* cubic HgCr2Se4 (space group No. 227): PBE+U longitudinal sound speed 3.76 km s⁻¹, shear wave velocity 1.90 km s⁻¹, T_D 219 K; vs measured: Debye temperature 540 K (spinel, high temperature range)
* monoclinic B2S3: r2SCAN meta-GGA E_coh 4.74 eV per atom; vs measured: B2S3 (phase not stated): cohesive energy 4.4 eV per atom (heats of formation)
* barite (BaSO4): BEEF-vdW, with its ensemble's spread E_f -2.27 eV per atom; vs measured: formation enthalpy -1473.2 kJ/mol, or -2.5448 eV/atom (298 K)
* monoclinic TaCl5 (space group No. 12): HSE06, corrected for spin-orbit coupling E_f -1.47 eV per atom; vs measured: formation enthalpy -859 kJ/mol, or -1.484 eV/atom (monoclinic, 298 K)
* B2 RuAl: r²SCAN+rVV10 E_coh 5.92 eV per atom
* antifluorite K2Se (space group No. 225), after r2SCAN+rVV10 structural relaxation: r²SCAN+rVV10 with independent particles and HSE06's gap, where absorption reaches 1 per μm (remark: by direct transitions alone, 0.14 eV above the indirect gap) theoretical optical gap 3.20 eV
* seligmannite (PbCuAsS3): PBE0 theoretical E_g (direct) 2.45 eV; vs measured: band gap 1.33 eV (295 K)
* hexagonal Hg3AsS4Br (space group No. 186): r²SCAN+D4 E_f -0.29 eV per atom